Calculated properties

Task: estimate the an independent-particle absorption spectrum (r2SCAN, shifted to PBE0's gap) result for yttrium hafnate pyrochlore (gap: own, wavelength: 589, thickness: 500).
Answer: calculated height of the onset of absorption above the band gap 0.90 eV, refractive index at 589 nm 1.96 and birefringence at 589 nm 0.000

Q: What does an independent-particle absorption spectrum (r2SCAN, shifted to HSE06's gap) give for Hf3AgCa3F20 [P63/m, No. 176] (gap: HSE06, wavelength: 589, thickness: 500)?
A: The calculated height of the onset of absorption above the band gap is 0.01 eV, the refractive index at 589 nm is 1.72 and the birefringence at 589 nm is 0.621.

Task: estimate the r2SCAN result for Na2Ti3O7 [P21/m] (gap: own, wavelength: 546, thickness: 500).
Answer: calculated height of the onset of absorption above the band gap 0.02 eV, calculated Kane energy of the transition across the least direct gap 0.64 eV, refractive index at 546 nm 2.12 and birefringence at 546 nm 0.076

Task: estimate the an independent-particle absorption spectrum (r2SCAN, shifted to HSE06's gap) result for Pb4La2O7 [P-1].
Answer: calculated height of the onset of absorption above the band gap 0.11 eV, birefringence at 589 nm 0.104 and refractive index at 589 nm 2.23